DFT results

Within r2SCAN+rVV10, P-doped anatase TiO2 (4 P on Ti sites and 1 Ti vacancy per 12 formula units) (lowest arrangement found, stress-free, space group P1) (remark: not checked against measurements; the anatase cell is partly reconstructed) is found to have an O weight at the valence band maximum (VBM) of 0.97, a CBM Ti fraction of 0.92 and a CBM O fraction of 0.08.
Within r2SCAN+rVV10, perovskite SrZrO3 with 1 In and 1 Ta both substituting for Zr per 8 formula units (lowest arrangement found, stress-free, space group P-1) (remark: not checked against measurements) is found to have an O weight at the valence band maximum (VBM) of 0.86, an In weight at the valence band maximum (VBM) of 0.10, a CBM Zr fraction of 0.48, a CBM Ta fraction of 0.40 and a CBM O fraction of 0.08.
NaCl-type MgO supercell (16 f.u.) with 2 Sc and 2 Li substituting for Mg (lowest arrangement found, stress-free, space group C2/m) was studied in r2SCAN+rVV10 (remark: not checked against measurements), where its O weight at the valence band maximum (VBM) equals 0.97, its CBM Sc fraction equals 0.85 and its CBM O fraction equals 0.13.
In-doped BaZrO3 perovskite with 1 In on Zr sites and 1 interstitial hydrogen per 8 f.u. (lowest arrangement found, stress-free, space group Pm) was studied in r2SCAN+rVV10 (remark: not checked against measurements), where its O weight at the valence band maximum (VBM) equals 0.88, its In weight at the valence band maximum (VBM) equals 0.09, its CBM Zr fraction equals 0.90 and its CBM Ba fraction equals 0.06.
Within r2SCAN+rVV10, perovskite BaTiO3:Nb,N (1 Nb_Ti + 1 N_O per 8 f.u.) (lowest arrangement found, stress-free, space group Cm) (remark: not checked against measurements) is found to have an O weight at the valence band maximum (VBM) of 0.63, a N weight at the valence band maximum (VBM) of 0.29, a Nb weight at the valence band maximum (VBM) of 0.05, a CBM Ti fraction of 0.73, a CBM Nb fraction of 0.18 and a CBM O fraction of 0.07.